Calculated properties

DFT (r2SCAN) run on V2P in P-62m finished: calculated band gap Eg = 0.00 eV
hybrid DFT (HSE06) run on MgSe2O5 in Pbcn finished: calculated band gap Eg = 4.40 eV
DFT (r2SCAN) run on AlPdCa in Imma finished: calculated band gap Eg = 0.00 eV
DFT (r2SCAN) run on Rh2PaGd in P2_1/m finished: calculated band gap Eg = 0.00 eV
hybrid DFT (HSE06) run on UAuTlTe3 in P2_1/m finished: calculated band gap Eg = 0.42 eV
DFT (r2SCAN) run on beta′-RuTa finished: calculated band gap Eg = 0.00 eV
hybrid DFT (HSE06) run on PdSrSi in P2_1/c finished: calculated band gap Eg = 0.00 eV
hybrid DFT (HSE06) run on CuNa5O4 in P4/nmm finished: calculated band gap Eg = 2.08 eV